Computed values

At the PBE+D3(BJ) level, neutral antisite Ta on the Mo sublattice (Ta_Mo) in hexagonal MoTaS4 (P-6m2) (supercell size: 24 atoms) shows an average DOS within approximately ±0.4 eV of the Fermi level of 0.449 states/eV per atom. According to DFT (PBEsol), a neutral missing Hf atom (V_Hf) in hexagonal Hf3As2S3 (P-62m) (supercell size: 24 atoms) has an average DOS within approximately ±0.4 eV of the Fermi level of 0.188 states/eV per atom. According to DFT (PBEsol), Ni substituting for Ir in Mo3Ir (Pm-3n) (1 in 8) has an average DOS within approximately ±0.4 eV of the Fermi level of 1.065 states/eV per atom. According to DFT (PBE), a neutral O vacancy (next to 1 Nb and 1 Zr) in Ba2ZrNbO6 (P4/mmm) (30-atom cell) has an average DOS within approximately ±0.4 eV of the Fermi level of 0.288 states/eV per atom. At the DFT (PBE) level, Zn at the Pd position (Zn_Pd) in tetragonal PdPb2 (I4/mcm) (sublattice concentration 1/8) shows an average DOS within approximately ±0.4 eV of the Fermi level of 0.464 states/eV per atom. According to optB88-vdW, La6In8GaGe (I4/m) has an average DOS within approximately ±0.4 eV of the Fermi level of 0.664 states/eV per atom and an E_mix (ref. La3In4Ge and La3In4Ga, both I4/mcm) of -8.520 meV/atom. At the DFT (PBEsol) level, As at the Ge position (As_Ge) in cubic Ta6SnGe (Pm-3) (sublattice concentration 1/4) (remark: doubtful) shows an average DOS within approximately ±0.4 eV of the Fermi level of 0.830 states/eV per atom. At the DFT (PBEsol) level, YB6 (Pm-3m) shows an average DOS within approximately ±0.4 eV of the Fermi level of 0.120 states/eV per atom. At the vdW-DF2 level, a neutral Si vacancy (site 3 of 6) in Ti2TaNbSi8 (Cm) (24-atom cell) shows an average DOS within approximately ±0.4 eV of the Fermi level of 0.307 states/eV per atom. At the DFT-LDA level, neutral antisite Ti on the Co sublattice (Ti_Co) in cubic TiCrCo4 (F-43m) (supercell size: 24 atoms) shows an average DOS within approximately ±0.4 eV of the Fermi level of 1.586 states/eV per atom, a spin polarization near E_F of -1.32 %, a M_tot per cell of 20.59 μB and a maximum site-projected spin moment of 2.293 μB. At the PW91 level, P at the C position (P_C) in alpha-Ti3AlC2 (x_P = 8.33%) shows an average DOS within approximately ±0.4 eV of the Fermi level of 0.356 states/eV per atom. According to SCAN, S at the N position (S_N) (next to 4 Hf and 2 Zr) in cubic Hf3ZrN4 (Pm-3m) (sublattice concentration 1/16) has an average DOS within approximately ±0.4 eV of the Fermi level of 0.298 states/eV per atom.